First-principles data

UCoBN in P4/nmm by r2SCAN -> net magnetization 0.00 Bohr magnetons per atom
NiMn$_{2}$WO$_{6}$ (nickel manganese tungsten oxide) in R3 by r²SCAN+U -> E$_{f}$ -1.96 eV per atom
ErCl$_{3}$ (erbium chloride) in C2/m by optB86b-vdW -> E$_{f}$ -2.50 eV per atom; vs measured: formation enthalpy -229.1 kcal/mol (298 K)
Sr$_{2}$Nb$_{5}$O$_{9}$ (strontium niobium oxide) in P4/mmm by r2SCAN -> net magnetization 0.00 Bohr magnetons per atom
NaMnCl$_{3}$ (sodium manganese chloride) in R3c by r²SCAN+U+rVV10 -> maximum local magnetic moment 4.47 μB, μ$_{0M}$ 0.00 T, magnetic energy difference ΔE = E$_{other}$ − E$_{FM}$ (lowest-energy other order) -28 meV per magnetic atom
NaBC$_{5}$ in Pm by r2SCAN -> crystal density 2.03 g/cc, energy relative to competing phases -63 meV atom⁻¹, cohesive energy 6.59 eV per atom
DyBr$_{3}$ (dysprosium bromide) in R$\bar{3}$ by PBE -> average volume per atom 41.5 Å^3/atom
intermetallic LiRuGa$_{2}$ in Fm$\bar{3}$m, element: Li by r2SCAN -> average binding energy of the Li atoms 0.99 eV per atom, average voltage for complete lithium deintercalation 0.99 V, (V$_{filled}$ − V$_{empty}$)/V$_{empty}$ for Li insertion 8.7 %, energy above the convex hull of competing phases for the host emptied of all lithium 296 meV atom⁻¹, energy relative to competing phases after complete removal of lithium 296 meV atom⁻¹